Simulation summary

[PW91] bromargyrite (silver bromide), (111)-plane biaxial strain: -0.5% (remark: doubtful): hole conductivity effective mass (directional harmonic mean) = 0.570 mₑ; vs experiment: unstrained AgBr (Fm-3m): hole mass = 0.79 m_e (single crystal, polaron mass; one of two values from band anisotropy, cyclotron resonance)
[DFT (r2SCAN)] wurtzite magnesium oxide in P6₃mc, No. 186, (112̄0)-plane biaxial strain: +1%: hole conductivity effective mass (directional harmonic mean) = 1.087 mₑ
[r2SCAN+D3(BJ)] Ga₄TeSeS₂, 2D form, strained +2% along both in-plane axes: hole conductivity effective mass (directional harmonic mean) = 0.234 mₑ, E_strain = 7.024 meV/atom, mean normal membrane stress (tension positive) = 1.829 N/m
[r2SCAN+D3(BJ)] ZnAl₂SiO₆ in I4/m, No. 87: hole conductivity effective mass (directional harmonic mean) = 1.713 mₑ